Computed values

Q: What does r2SCAN+rVV10 give for osarsite (OsAsS) [P21/c] (temperature: 800)?
A: The lattice thermal conductivity in its best direction at 800 K by the Boltzmann equation in r2SCAN is 15.54 W/(m K), the mean lattice thermal conductivity with one isotope of each element at 800 K by the Boltzmann equation in r2SCAN is 13.73 W/(m K), the share of the heat-carrying phonons' scattering that is by four-phonon collisions at 800 K by the Boltzmann equation in r2SCAN is 3.8 %, the free path beyond which half of the heat is carried at 800 K by the Boltzmann equation in r2SCAN is 50.9 nm, the lattice thermal conductivity along a at 800 K by the Boltzmann equation in r2SCAN is 13.40 W/(m K) and the lattice thermal conductivity along b at 800 K by the Boltzmann equation in r2SCAN is 12.36 W/(m K).